DFT results

Task: estimate the PBEsol with a finer k-mesh on r2SCAN+rVV10 geometries result for a ferroelectric o-phase (Pca21) ZrO₂ (001) layer between two grounded W (110) contacts (8 cation planes thick, bcc W strained to fit the film, abrupt single-domain model, polarization counted from cubic fluorite, with 1/2 O added for each outermost cation at its top interface, polarized toward the top interface) (remark: not checked against measurements; includes any change in the interface's reconstruction).
Answer: oxidation energy of the stoichiometric interface (relative to O₂ at 0 K, uncorrected) -4.01 eV per O added

Q: What does PBEsol with a finer k-mesh on r2SCAN+rVV10 geometries give for a shorted MFM stack of RuAl(110)/o-Hf₀.₅Zr₀.₅O₂(001) (Pca21)/RuAl(110) (8 cation planes thick, ordered alloy, CsCl-type RuAl strained to fit the film, abrupt single-domain model, polarization counted from cubic fluorite, with 1/2 O added for each outermost cation at its top interface, polarized away from the top interface) (remark: not checked against measurements; includes any change in the interface's reconstruction)?
A: The oxidation energy of the stoichiometric interface (relative to O₂ at 0 K, uncorrected) is -3.33 eV per O added.